Calculated properties

formula & space group & case & theory & remark & result \\
\hline
CaBi2O6 & P-31m, trigonal & - & hybrid DFT (HSE06) & - & conduction-band effective mass 0.37 mₑ \\
La2Sn5 & P2/m, monoclinic & point defect Ba(La) (12-fold site), substituted fraction x = 1/8 & DFT-PBEsol & doubtful & substitution energy E_sub 0.9 eV \\